Calculated properties

When HfI4 adsorbed on a full inhibitor layer of 3-hexyne (bound by hexyne → C6H9* + ½ H2; 2.7 per nm²) on bare Cu(111) (1.48 nm² cell) is calculated with r2SCAN+rVV10 (remark: the inhibitors move aside, over an unknown barrier), the minimum I(molecule)–Cu(surface) distance is 2.63 Å, the d_min(Hf_molecule–C_inhibitor) is 2.27 Å, the Δz of the precursor's Hf from the undisturbed layer's top heavy atom, positive above it is 0.5 Å and the q_Bader of the adsorbed molecule is -0.04 e.